Simulation summary

Task: estimate the PBEsol on HSE06 geometries result for Al on C's site next to N on C's site in C [Fd-3m] (charge -1, spin 1/2, about Cs symmetry, nucleus: C with 4 C at 1.53 to 1.55 Å, 2.36 Å from the atom with the most spin).
Answer: isotropic ¹³C hyperfine coupling a 20.0 MHz, axial ¹³C hyperfine coupling b (A∥ = a + 2b) 1.28 MHz and net spin on the atom (in its Voronoi cell) 0.016 electrons

Task: estimate the PBEsol on HSE06 geometries result for Cl substituting for C neighboring a C-on-Si antisite in 4H-silicon carbide (4H polytype, charge +2, spin 1/2, on the hexagonal site of Si and the quasi-cubic site of C, about Cs symmetry, nucleus: C with 4 Si at 1.88 to 1.89 Å, 4.35 Å from the atom with the most spin, mean of 2 alike).
Answer: isotropic ¹³C hyperfine coupling a 24.8 MHz, axial ¹³C hyperfine coupling b (A∥ = a + 2b) 1.49 MHz and net spin on the atom (in its Voronoi cell) 0.018 electrons